{"compound": "scandium monoselenide", "space_group": "#216", "method": "PET-MAD-S 1.6 (machine-learned potential)", "remark": "doubtful: it includes the strain energy of another functional's geometry", "energy of formation [eV per atom]": -1.4}
{"compound": "SnO2", "space_group": "P6222", "method": "MACE-MPA-0+D3(BJ) (machine-learned potential)", "energy of formation [eV per atom]": -1.4, "expt.": "SnO2 (tetragonal, P42/mnm): formation enthalpy -580.7 kJ/mol (298 K)"}
{"compound": "TiTa", "space_group": "#65", "method": "PET-OMAD-S (machine-learned potential)", "energy of formation [eV per atom]": 0.0}
{"compound": "LiAgBi2O6", "space_group": "#155", "method": "MACE-MPA-0 (machine-learned potential)", "energy of formation [eV per atom]": -1.0}
{"compound": "Y3GaN4", "space_group": "R-3m", "method": "SevenNet-0 (machine-learned potential)", "energy of formation [eV per atom]": -1.2}
{"compound": "Mg6AuSb", "space_group": "#38", "method": "PET-OMat-S (machine-learned potential)", "energy of formation [eV per atom]": -0.2}
{"compound": "AuCoO2", "space_group": "R-3m", "method": "DFT (PBEsol)", "energy of formation [eV per atom]": -0.8}
{"compound": "c-indium(III) oxide", "method": "r2SCAN meta-GGA", "energy of formation [eV per atom]": -1.9, "expt.": "formation enthalpy -925.27 kJ/mol (298 K)"}
{"compound": "tin sesquioxide", "space_group": "#63", "method": "r2SCAN+rVV10", "remark": "doubtful: it includes the strain energy of another functional's geometry", "energy of formation [eV per atom]": -1.7}
{"compound": "Ga3AlPAs3", "space_group": "#6", "method": "DFT-LDA", "remark": "doubtful: it includes the strain energy of another functional's geometry", "energy of formation [eV per atom]": -0.4}
{"compound": "SrBaRu2O6", "space_group": "#121", "method": "SevenNet-l3i5 (machine-learned potential)", "energy of formation [eV per atom]": -1.7}
{"compound": "AuLaO2", "space_group": "P63/mmc", "method": "DFT (PBEsol)", "energy of formation [eV per atom]": -2.2}